Calculated properties

Formula, Symmetry, Functional, Remark, Mixing energy relative to AlCo2Ni and AlRh2Ni in the P4/mmm structure [meV/atom]
AlCoRhNi, Pmmm, rVV10, doubtful: the cell and its end members may not have kept one structure, 44.86
Al2CoRh3Ni2, Fmmm, N12, doubtful: the cell and its end members may not have kept one structure, 17.57